Calculated properties

Crystal, Symmetry, Case, Functional, Remark, Result
c-boron nitride, -, interstitial H atom, HSE06, a charge may not be stable; not checked against measurements, "E_ZPL (hole capture, initial charge 0) 3.92 eV; E_rel (h⁺ capture at q = 0) 0.71 eV; mean phonon energy of the q → q + 1 hole-capture transition with q = 0 238 meV; ΔEb (classical, nonradiative hole capture, q = 0) 3.64 eV; emission maximum assuming radiative hole capture by a center of charge 0 3.21 eV; luminescence band width at 300 K for capture of a hole by the defect with charge 0 0.97 eV"
Al7InN8, Cm, "Ti-for-Al substitution, ordered compound, not a random alloy, Wyckoff site 4b, 4 × N at d_avg = 1.90 Å", HSE06, this method missed its lab check on levels, "E_ZPL (hole capture, initial charge 0) 3.28 eV; E_rel (h⁺ capture at q = 0) 0.81 eV; mean phonon energy of the q → q + 1 hole-capture transition with q = 0 84 meV; Huang–Rhys factor (lower bound) for hole capture in the 0 charge state 9.6; ΔEb (classical, nonradiative hole capture, q = 0) 1.89 eV; emission maximum assuming radiative hole capture by a center of charge 0 2.47 eV"
aluminium antimonide (AlSb), -, Ru-for-Al substitution, HSE06, a charge may not be stable, "E_ZPL (hole capture, initial charge -1) 1.08 eV; E_rel (h⁺ capture at q = -1) 0.18 eV; mean phonon energy of the q → q + 1 hole-capture transition with q = -1 27 meV; Huang–Rhys factor (lower bound) for hole capture in the -1 charge state 6.6; ΔEb (classical, nonradiative hole capture, q = -1) 1.16 eV; emission maximum assuming radiative hole capture by a center of charge -1 0.90 eV"
α-trisilicon tetranitride, -, "Be-for-Si substitution, 6c Wyckoff site, 4 N neighbors, mean distance 1.73 Å", r2SCAN with HSE06 band edges, -, "ZPL position for electron capture by a center of charge -1 4.27 eV; relaxation energy for electron capture in charge state -1 0.65 eV; average vibrational quantum for electron capture by a centre of charge -1 99 meV; S (Huang–Rhys, lower bound) for e⁻ capture at q = -1 6.5; configuration-coordinate crossing-point barrier for electron capture by the -1 charge state 5.06 eV; PL band width W(300 K) for electron capture by the -1 state 0.61 eV"
CuAu-I AlGaAs2, -, "Ir-for-Al substitution, ordered alloy", DD-RSH-CAM, a lower state may be missing, "ZPL position for electron capture by a center of charge +1 1.35 eV; relaxation energy for electron capture in charge state +1 0.26 eV; average vibrational quantum for electron capture by a centre of charge +1 21 meV; S (Huang–Rhys, lower bound) for e⁻ capture at q = +1 12.5; configuration-coordinate crossing-point barrier for electron capture by the +1 charge state 1.16 eV; emission maximum assuming radiative electron capture by a center of charge +1 1.09 eV"
alpha-quartz GeO2, P3121, Mg on Ge's site, DD-RSH-CAM, -, "ZPL position for electron capture by a center of charge -1 3.72 eV; relaxation energy for electron capture in charge state -1 1.59 eV; average vibrational quantum for electron capture by a centre of charge -1 68 meV; S (Huang–Rhys, lower bound) for e⁻ capture at q = -1 23.5; configuration-coordinate crossing-point barrier for electron capture by the -1 charge state 0.71 eV; emission maximum assuming radiative electron capture by a center of charge -1 2.12 eV"
ZrO2, Pca21, "As on O's site, on the 4a site with 3 Zr + 1 O neighbours at a mean 2.23 Å", r2SCAN with HSE06 band edges, a charge may not be stable; this method missed its lab check on levels, "E_ZPL (hole capture, initial charge -1) 3.24 eV; E_rel (h⁺ capture at q = -1) 0.81 eV; mean phonon energy of the q → q + 1 hole-capture transition with q = -1 58 meV; Huang–Rhys factor (lower bound) for hole capture in the -1 charge state 14.0; ΔEb (classical, nonradiative hole capture, q = -1) 1.81 eV; luminescence band width at 300 K for capture of a hole by the defect with charge -1 0.57 eV"
zinc-blende GeSi, F-43m, Re on Si's site, r2SCAN with HSE06 band edges, -, ZPL position for electron capture by a center of charge 0 0.68 eV
2H-molybdenum(IV) telluride, -, H-for-Te substitution, HSE06, this method missed its lab check on levels, "E_ZPL (hole capture, initial charge -1) 0.71 eV; E_rel (h⁺ capture at q = -1) 0.12 eV; mean phonon energy of the q → q + 1 hole-capture transition with q = -1 25 meV; Huang–Rhys factor (lower bound) for hole capture in the -1 charge state 4.9; ΔEb (classical, nonradiative hole capture, q = -1) 0.71 eV; emission maximum assuming radiative hole capture by a center of charge -1 0.59 eV"
B-Ta2O5, C2/c, Ir on Ta's site, r2SCAN with HSE06 band edges, -, "ZPL position for electron capture by a center of charge 0 2.42 eV; relaxation energy for electron capture in charge state 0 0.77 eV; average vibrational quantum for electron capture by a centre of charge 0 79 meV; S (Huang–Rhys, lower bound) for e⁻ capture at q = 0 9.7; configuration-coordinate crossing-point barrier for electron capture by the 0 charge state 0.88 eV; PL band width W(300 K) for electron capture by the 0 state 0.61 eV"
YAl3N4, Cm, "Mo on Y's site, an ordered alloy", r2SCAN with HSE06 band edges, -, "E_ZPL (hole capture, initial charge +1) 2.03 eV; E_rel (h⁺ capture at q = +1) 0.64 eV; mean phonon energy of the q → q + 1 hole-capture transition with q = +1 79 meV; Huang–Rhys factor (lower bound) for hole capture in the +1 charge state 8.1; ΔEb (classical, nonradiative hole capture, q = +1) 0.74 eV; luminescence band width at 300 K for capture of a hole by the defect with charge +1 0.56 eV"
tungstenite (tungsten disulphide), P63/mmc, Ca-for-W substitution, DD-RSH-CAM, -, "E_ZPL (hole capture, initial charge -2) 0.84 eV; E_rel (h⁺ capture at q = -2) 0.11 eV; mean phonon energy of the q → q + 1 hole-capture transition with q = -2 16 meV; Huang–Rhys factor (lower bound) for hole capture in the -2 charge state 6.9; ΔEb (classical, nonradiative hole capture, q = -2) 1.20 eV; emission maximum assuming radiative hole capture by a center of charge -2 0.73 eV"